DFT results

transition-state theory on HSE06-D3(BJ)//r²SCAN+rVV10 predicts that bis(acetylacetonato)dicarbonylruthenium adsorbed on methyl-terminated amorphous SiO2 with residual OH (2.8 Si-CH3 and 1.4 OH per nm²), a model of SiOCH (A = 1.45 nm² per cell) (remark: not checked against measurements; one patch of a glass that a learned potential made; the slab may have a lower form) has an Arrhenius parameter E_a of molecular desorption at 250 °C of 1.08 eV, a log10 of the rate coefficient for molecular desorption in s⁻¹ at 150 °C of 6.9, a log10 of the rate coefficient for molecular desorption in s⁻¹ at 250 °C of 9.4, a log10 of the rate coefficient for molecular desorption in s⁻¹ at 350 °C of 11.0 and a log10 of the rate coefficient for molecular desorption in s⁻¹ at 450 °C of 12.2.